Calculated properties

PBEsol gives LiCuNb2Se6 in R3 a formation energy of -0.64 eV per atom.
PBEsol predicts that As<sub>2</sub>Ga<sub>5</sub>N<sub>2</sub>P in No. 160 has a lattice constant a of 3.646 Å, a lattice constant c of 45.23 Å, a density of 5.333 g/cm³, a mean distance to the nearest neighbour of 2.151 Å and a shortest distance between two atoms of 1.936 Å.
HSE06 gives Hg<sub>Al</sub> (next to 2 As and 2 P) in Al<sub>3</sub>As<sub>4</sub>Ga<sub>4</sub>P<sub>3</sub> in No. 8 (1 out of 6) a calculated widest gap near the Fermi level of 1.648 eV and a calculated gap between filled and empty levels of 0.000 eV.
r2SCAN predicts that lead metastannate (11-20) in No. 167 (8.7 Å thick layer) has an electron affinity of 4.02 eV.
PBEsol predicts that Mg<sub>4</sub>Pt<sub>5</sub>Ti in No. 123 has a density of states within about 0.2 eV of the Fermi level of 0.504 states/eV per atom, a shear modulus (Hill average) of 65.59 GPa, a Young's modulus (Hill average) of 170.4 GPa, an elastic constant C11 of 227.2 GPa, an elastic constant C12 of 78.33 GPa and an elastic constant C13 of 117.8 GPa.
r2SCAN+D3(BJ) predicts that v<sub>In</sub><sup>×</sup> (site 3 of 3) in Ga<sub>2</sub>In<sub>3</sub>N<sub>8</sub>Y<sub>3</sub> in No. 6 (supercell of 32 atoms) has a calculated widest gap near the Fermi level of 0.436 eV and a calculated gap between filled and empty levels of 0.436 eV.
HSE06 predicts that Al<sub>2</sub>NbNi (100) in No. 119 (3.8 Å thick layer) has a calculated band gap of 0.00 eV.
r2SCAN gives v<sub>Zn</sub><sup>×</sup> (site 2 of 4) in Cd<sub>3</sub>S<sub>7</sub>Zn<sub>4</sub> in No. 8 (28-atom host supercell, chemical potentials taken from the elemental phases) a formation energy of 4.60 eV.
r2SCAN gives ordered Ba<sub>2</sub>NBr<sub>0.5</sub>I<sub>0.5</sub> in No. 12 a volume of 30.6 Å³ per atom.
PBEsol predicts that NiPdSn<sub>2</sub> in No. 164 has a density of states within about 0.2 eV of the Fermi level of 0.494 states/eV per atom and a mean Fermi velocity of 7.409 10⁵ m/s.
PBEsol+SOC predicts that plutonium diantimonide (110) in No. 64 (6.5 Å thick layer) has a density of states within about 0.4 eV of the Fermi level of 2.038 states/eV per atom, a largest spin moment on one atom of 4.764 μB and a largest orbital moment on one atom, in size of 2.891 μB.
PBEsol gives Co<sub>2</sub>IrW (110) in No. 63 (9.1 Å thick layer) a surface energy of 3.07 J/m².
HISS predicts that NbW3 in Fm-3m has a density of states within about 0.4 eV of the Fermi level of 0.324 states/eV per atom.
rVV10 predicts that a two-dimensional (2D) nanosheet of nickel dioxide in No. 186 (3-layer stack) (remark: doubtful: two programs disagree under rVV10) has a hole mass (harmonic mean over directions) of 2.889 m_e.
r2SCAN predicts that SSe<sub>3</sub>SnTi in No. 8 (remark: doubtful) has a density of states within about 0.4 eV of the Fermi level of 0.254 states/eV per atom.
HSE06 gives Co<sub>3</sub>Fe<sub>6</sub>MnNi<sub>6</sub> in No. 107 (remark: doubtful: it includes the strain energy of another functional's geometry) a formation energy of -0.09 eV per atom.